DFT results

[LAK on r2SCAN geometries] a-InGaZnO4 (low density, 5.53 g/cc), O atom (bonded to 1 Ga and 2 Zn; to 2 Ga and 1 Zn without the defect; 3.73 Å from the defect) at an O vacancy (charge +2; the missing O was bonded to 2 In, 1 Ga and 1 Zn; nearest metals Ga at 2.2 Å, In at 2.3 Å, In at 2.6 Å, Zn at 3.7 Å and Zn at 3.7 Å) (remark: such values missed their lab check; a learned potential made the glass; includes a lasting rearrangement of the glass): C_Q (e²qQ/h) of ¹⁷O = 3.81 MHz